formula & space group & case & method & remark & result \\
\hline
two-atom system of uncharged H and B in free space & - & lowest electronic state found, relative to the separated-atom limit & scalar-relativistic r2SCAN & not checked against measurements & E_int at R = 0.6 Å 11.25 eV; E_int at R = 0.7 Å 4.608 eV; E_int at R = 0.8 Å 0.759 eV; E_int at R = 0.9 Å -1.435 eV; E_int at R = 1 Å -2.631 eV \\
TiAl3 & I4/mmm, No. 139 & Cl interstitial migration, highest-lying saddle configuration for diffusion in 3D, chlorine neighboured by 3 Al and 2 Ti, host aluminum dislodged from lattice sites & r2SCAN & rough, from a coarse k-mesh & V_rel 24.8 Å^3 \\
HCl on the fully Si–H terminated Si(111) surface & - & non-dissociative adsorption, θ = 0.87 nm⁻² & r2SCAN+rVV10 & - & total Bader charge summed over the adsorbate atoms, net of nuclear charge -0.02 e; vacuum energy level shift on adsorption 0.30 eV \\
bare amorphous Al2O3 & - & Cl atom (bonded to Al of the surface) of reacted HCl (split into Cl (on Al) and H (on O)), coverage 0.90 per nm² & HSE06 ΔSCF on r2SCAN+rVV10 geometries & not checked against measurements; one small patch, and a learned potential made the glass; other products may be lower & Cl 2p3/2 binding energy minus that of Cl bonded to H in gaseous HCl -3.01 eV \\
La3Nb2N6 & I4/mmm, No. 139 & r²SCAN geometry & HSE06 + Boltzmann transport with a constant mean free path & the same calculation in r2SCAN missed its lab check; so anisotropic that a polycrystal's value can lie far from the mean; numerically unsure, as it hardly conducts in one direction & apparent carrier concentration from the magnitude of the mean Hall coefficient at 295 K 0.788 ×10²² cm⁻³ \\
ferroelectric orthorhombic HfO2 & - & point defect Va_O, most stable configuration of each charge state & r2SCAN & the supercell may bias an open shell's anisotropy; not checked against measurements & minimum eigenvalue of the elastic dipole tensor P(q = +1), electron chemical potential at the VBM (positive for a defect that expands the host) -4.1 eV; second-largest principal value of the elastic dipole tensor P_ij at q = +1 with the Fermi level at the valence band edge (positive sign for expansion) -1.1 eV; largest eigenvalue of the defect force-dipole tensor at charge +1, with the Fermi level at the valence band edge (positive when the defect expands the lattice) 1.1 eV \\
Al(CH3CH(CH2)CH3)2 → Al(CH3CH(CH2)CH3) + CH3CH(CH2)CH3 (all species adsorbed, IrAl(110), Al/Ir termination) & - & - & optB88-vdW//rev-vdW-DF2 & the same calculation in rev-vdW-DF2 missed its lab check & activation energy from the adsorbed reactant 0.52 eV \\
amorphous InGaZnO4 & - & Ga atom (bonded to 5 O at 1.86 to 2.00 Å), defect-free, quenched sample 5 & LAK on r2SCAN geometries & such values missed their lab check; a learned potential made the glass & ⁷¹Ga quadrupole coupling C_Q (eQV_zz/h) 24.8 MHz \\